{"formula": "surface-hydroxylated bixbyite Y₂O₃(111) (3.1 × 10¹⁴ bridging OH/cm²) after HF uptake of 1.0 × 10¹⁴ cm⁻²", "case": "surface area of 1.94 nm² per cell", "xc": "r2SCAN+rVV10", "remark": "from a provisional projection", "mean ICOHP for F-Y pairs where the added F binds to 3 Y [eV]": -2.11, "ICOBI_avg (F–Y) for added F with 3 F–Y bonds": 0.23}